First-principles data

TiNbPt4Al2 (space group P4/mmm) was studied in AM05, where its electronic DOS in a window of about ±0.2 eV centered on the Fermi energy equals 0.768 states/eV per atom.
zinc metavanadate (ZnV2O6) (space group C2) (+1.5% uniaxial strain along [001]) was studied in PBEsol (remark: doubtful), where its harmonic mean of the directional hole effective masses equals 2.755 m0.